Computed values

HSE06 predicts that CaZn2N2 (No. 164) has a HSE06 bulk modulus of 132.3 GPa, an elastic shear modulus μ at the HSE06 level of 91 GPa and an elastic modulus E at the HSE06 level of 222 GPa. HSE06 predicts that LuSb3O9 (No. 9) (remark: relaxed again to a b axis 7% longer than its try's) has a HSE06 bulk modulus of 113 GPa, an elastic shear modulus μ at the HSE06 level of 37 GPa and an elastic modulus E at the HSE06 level of 100 GPa.